Compound, Symmetry, Functional, Shear modulus [GPa], Modulus of elasticity in tension [GPa], Transverse contraction ratio, Density [g/cm^3], Hydrostatic bulk modulus [GPa], Universal anisotropy factor A_U
hexagonal In2CaSb2, P6_3/mmc, r²SCAN+rVV10, 24.9, 62.8, 0.26, 5.38, 43.9, 0.02
SrZnP2, Pnma, r²SCAN, 39.3, 96.7, 0.23, 4.24, 59.3, 0.20
tetragonal Ag2Ti3, I4/mmm, r²SCAN, 35.6, 96.9, 0.36, 6.96, 118, 2.8
tetragonal In4CuY5, P4/mmm, r²SCAN, 30.9, 79.9, 0.29, 6.34, 64.4, 1.4
monoclinic Mo2NbTi8, C2/m, r²SCAN, 29.3, 81.4, 0.39, 5.97, 123, 0.16
tetragonal AlZnCuV, P4mm, r²SCAN, 54.4, 143, 0.31, 6.40, 126, 6.9
hexagonal Zn3PtPd2Zr3, P-62m, r²SCAN, 41.9, 115, 0.37, 9.35, 143, 0.76
C8H8CuN6O4, P21/c, r²SCAN+rVV10, 7.5, 19.7, 0.32, 1.98, 17.0, 2.6
rhombohedral Cr8ZnAg3Se16, R3m, r²SCAN, 19.8, 54.5, 0.38, 5.70, 73.3, 0.15
monoclinic Al2CuZr2, C2/m, r²SCAN, 69.0, 174, 0.26, 5.52, 120, 0.44
triclinic Cu2NiV3P6O24, P1, r²SCAN+U, 45.7, 123, 0.35, 3.56, 131, 1.3
hexagonal Pd6WV, P-6m2, r²SCAN, 81.1, 216, 0.33, 12.3, 210, 0.41